Zn ZIF with CN at position 2 and H at 4 and 5 / our DFT code (PBE-D3) / ε(0): 2.60 / ρ_calc: 1.03 g/cc / maximum diameter of a sphere that can be included: 9.79 Å
hexagonal Tb2Al3C3H2 [P6_3/mmc, No. 194] / a learned potential, on slabs that it relaxed and DFT didn't / weighted surface energy ⟨γ⟩ from the Wulff construction (slabs optimised with an ML potential, not with DFT): 1.48 J/m² / Wulff area fraction of the main facet family from slabs relaxed with a machine-learning potential but not with DFT: 46 % / equilibrium crystal shape (ECS) flatness (slabs relaxed by ML potential, not DFT): 1.75 / elongation of the Wulff polyhedron based on surface slabs relaxed by a machine-learned force field instead of DFT: 1 / Wulff shape sphericity (MLIP-relaxed slabs, no DFT relaxation): 0.86
hexagonal CsAuAs4O6 [P6/mmm, No. 191] / vdW-DF3-opt2 / ΔE_f: -1.21 eV/atom
(100)-oriented monoclinic Cu2SnO3 surface [C2/m, No. 12] / r2SCAN meta-GGA / WF: 4.59 eV
Pd6P [P4/mmm] / r2SCAN meta-GGA / ΔE_f: -0.31 eV/atom
(01-12)-oriented delafossite copper tantalum nitride surface / r2SCAN meta-GGA / ionization potential (IP): 5.00 eV
(10-11)-oriented hexagonal ThIr2H2 surface [P6/mmm, No. 191] / r2SCAN+rVV10 / specific surface energy: 1.79 J/m²
orthorhombic ZrIrSi [Pnma, No. 62], interstitial O / r2SCAN meta-GGA / E_bind (single O interstitial): 2.07 eV / ΔV on adding one O atom: 7.9 Å^3 / change in total magnetic moment of the cell on adding one O atom: 0.00 μB
(10-17)-oriented rhombohedral LiYS2 surface [R-3m, No. 166] / r2SCAN meta-GGA / specific surface energy: 0.51 J/m²
orthorhombic ScNiAl2 [Cmcm, No. 63] / r2SCAN meta-GGA / calculated energy band gap: 0.00 eV
Na3BS3 [C2/c] / HSE06 hybrid DFT / calculated direct band gap: 3.72 eV
LiScC [P4/nmm] / r2SCAN meta-GGA / modulus of elasticity in shear: 75 GPa / modulus of elasticity: 180 GPa
orthorhombic ThIF3 [Pnma, No. 62] / r2SCAN+rVV10 / volume per atom: 18.2 Å^3/atom
rhombohedral Sr2Mo2Ni12Ga3 [R3m, No. 160] / r2SCAN meta-GGA / volume per atom: 13.8 Å^3/atom
Al5Ga17In14N36:Ba (8 nm thick) / drift-diffusion with HSE06 capture coefficients and radiative matrix elements / common logarithm of the IQE at 10 amperes per square centimeter: -0.430 %
Ca2PI [R-3m] / r2SCAN+rVV10 / crystal density: 3.38 g/cc / cohesive energy of the solid: 4.00 eV/atom
orthorhombic CsBi2F7 [Immm, No. 71] / DD-r2SCANH with spin-orbit coupling / calculated energy band gap: 5.79 eV
Pt3B12S8 [R-3m], (10-11) surface / r2SCAN meta-GGA / specific surface energy: 0.78 J/m²
PbFCl-type NpOCl / r2SCAN meta-GGA / ΔE_f: -3.18 eV/atom
monoclinic BaBr2·H2O [P2_1/m, No. 11] / r2SCAN meta-GGA / ε_elec from r2SCAN: 3.07
Cs2NaInBr6:Cr³⁺ / our DFT code and PySCF (periodic CASCI) / ²E level: 1.643 eV / vertical ⁴A_2 → ⁴T_2 transition energy: 1.220 eV / emission transition energy: 0.900 eV
crystal of CuI grown at anion share 0.6 and a temperature of 250 °C, with lithium doping of 10^18.5 per cm³ / VASP (PBEsol with hybrid band edges) / log₁₀(p/cm⁻³): 18.59 / acceptor ionization energy E_A: 0.150 eV / log10 of the compensating charge density in cm⁻³: 17.28 / dopant supersaturation: -0.288 eV
K2NiF4-type K2MgF4 / r2SCAN, for its lowest face / surface energy: 0.23 J/m² / ionization potential of the surface: 6.72 eV
10^18.8 cm⁻³ Mg-doped CuAlS2 from growth at 650 °C, Cu share 0.75 and anion share 1 / VASP (PBEsol with hybrid band edges) / log₁₀(p/cm⁻³): 14.03 / log10 of the compensating charge density in cm⁻³: 18.63 / dopant supersaturation: -0.135 eV